First-principles data

* Hf3Te2 (I4/mmm), Na substituting for Hf (13-fold site), 1 in 15: r²SCAN+D3(BJ) cell length a 3.718 Å, cell length c 18.16 Å, average nearest-neighbor distance at the 13-coordinate dopant site 3.347 Å, relative change in volume per atom 1.865 %
* CGeSi(100) surface (I41md, no. 109), thickness t = 10.0 Å: r²SCAN+SOC (remark: doubtful: it includes the strain energy of another functional's geometry) surface energy σ 1.2 J/m2
* C3Nb5W (P3m1, no. 156), chromium on the tungsten site, 1 out of 4: r2SCAN energy of substitution 0.7 eV
* P2Rh2SSe (P21, no. 4): PET-OMAD-S+D3(BJ) (machine-learned potential) K_0 174 GPa
* Ru3GeSi2 (P4/mmm), (110) surface, 8.3 Å film: PBEsol work function 5.0 eV
* As2BaFeMn(100) surface (I-4m2, no. 119), thickness t = 7.9 Å: PBEsol (remark: doubtful) work function 3.5 eV
* Cd2SeTe7Zn6 (Pmm2, no. 25): HSE06 onset energy of strong light absorption (abs. coeff. 10/μm) 3.013 eV, 589 nm reflectivity 24.57 %, index of refraction at 589 nm 2.960, index of refraction at 193 nm 1.735
* KAg2SbSe4 (I-42m): MS1 calculated minimum direct energy gap 1.170 eV
* PdPt2Se6 (P-31m, no. 162), 2D slab, 2-layer stack: r²SCAN+rVV10 calculated band gap E_g 0.3 eV
* Ti2TaCu6 (P6/mmm), (11-20) surface, 10.9 Å film: PET-MAD-S 1.6 (machine-learned potential) surface energy σ 2.2 J/m2
* TaNbAs2 (Imm2), under -2.4% of biaxial strain in the (001) plane ({001} on the underlying tetragonal axes): HSE06 calculated gap between the highest occupied and lowest unoccupied levels 0.000 eV
* TiMoSiGe (Pmm2), Bi substituting for Ge, 1 in 8: PET-OMat-S (machine-learned potential) energy of substitution 1.8 eV
* La2Pd3AgGe4 (P-4m2), neutral Ge-on-Pd antisite (5-fold site), 30-atom cell: r²SCAN+SOC D(E) averaged from about 0.4 eV below to about 0.4 eV above E_F 0.413 states/eV per atom
* Mg8Pt6Sc (R-3, no. 148), neutral missing magnesium atom (11-fold site), relative to the pure elements, supercell of 30 atoms: HSE06 (remark: doubtful: it includes the strain energy of another functional's geometry) E_f 2.2 eV
* As2Cd3CsPZn (Fmmm, no. 69): PBEsol ΔE_f -0.2 eV per atom
* InSiTe3 (P-31m): r²SCAN+D3(BJ) cell length a 7.081 Å, cell length c 7.222 Å